| Crystal | Symmetry | Method | Bulk modulus K [GPa] |
|---|---|---|---|
| Pd3Pb3Bi4 | R-3 | r2SCAN+rVV10 | 72 |